1. La2SeBr2 (R-3m): r2SCAN+rVV10 sliding energy barrier 1.36 meV/Å²
2. PbO-type FeSe: r2SCAN+rVV10 sliding energy barrier 6.58 meV/Å², interlayer sliding barrier (at the harder gap if there are two) 6.58 meV/Å²
3. BiSiI (P3m1): r2SCAN+rVV10 sliding energy barrier 1.02 meV/Å²
4. BiScGeTe4 (P21/m): r2SCAN+rVV10 sliding energy barrier 8.99 meV/Å², interlayer sliding barrier (at the harder gap if there are two) 8.99 meV/Å²
5. TaS2 (P63mc): r2SCAN+D4 sliding energy barrier 1.17 meV/Å², interlayer sliding barrier (at the harder gap if there are two) 1.17 meV/Å²
6. 1T-SnSe2 (P-3m1): r2SCAN+rVV10 sliding energy barrier 2.19 meV/Å², interlayer sliding barrier (at the harder gap if there are two) 2.19 meV/Å²
7. YCCl (C2/m): r2SCAN+rVV10 sliding energy barrier 0.98 meV/Å², interlayer sliding barrier (at the harder gap if there are two) 0.98 meV/Å²
8. YGaI (P-3m1): r2SCAN+rVV10 sliding energy barrier 1.23 meV/Å², interlayer sliding barrier (at the harder gap if there are two) 1.23 meV/Å²
9. orthorhombic GeSe: r2SCAN+D4 sliding energy barrier 5.80 meV/Å²
10. YCI (C2/m): r2SCAN+rVV10 sliding energy barrier 0.98 meV/Å², interlayer sliding barrier (at the harder gap if there are two) 0.98 meV/Å²
11. Sc2GeBr2 (R-3m): r2SCAN+rVV10 sliding energy barrier 1.21 meV/Å²
12. Y2CI2 (R-3m): r2SCAN+rVV10 sliding energy barrier 1.04 meV/Å²
13. PtSeS (P6_3mc): r2SCAN+D4 sliding energy barrier 2.34 meV/Å²
14. TiSe3 (P2_1/m): r2SCAN+rVV10 sliding energy barrier 2.12 meV/Å², interlayer sliding barrier (at the harder gap if there are two) 2.12 meV/Å²
15. ThOBr2 (R3m): r2SCAN+rVV10 sliding energy barrier 1.05 meV/Å²
16. NbOBr2 (C2): r2SCAN+rVV10 sliding energy barrier 4.62 meV/Å²
17. 1T-MoS2: r2SCAN+D4 sliding energy barrier 1.84 meV/Å², interlayer sliding barrier (at the harder gap if there are two) 1.84 meV/Å²
18. Ta2AsSe2 (R3m): r2SCAN+rVV10 sliding energy barrier 1.40 meV/Å²
19. Al2SeS (R3m): optB88-vdW sliding energy barrier 1.09 meV/Å², interlayer sliding barrier (at the harder gap if there are two) 1.09 meV/Å²
20. La2GeI2 (P3m1): r2SCAN+rVV10 sliding energy barrier 1.17 meV/Å²
21. La2CI2 (R-3m): r2SCAN+rVV10 sliding energy barrier 1.32 meV/Å²
22. MoSe2 (P-62c): optB86b-vdW sliding energy barrier 0.24 meV/Å², interlayer sliding barrier (at the harder gap if there are two) 0.24 meV/Å²